Computed values

Crystal; Symmetry; System; Theory; Remark; Energy relative to the unstrained structure [meV atom⁻¹]
WSnO₄; P4/mmm; (110) biaxial strain, ε = -2.4%; DFT (PBE); doubtful; 22.00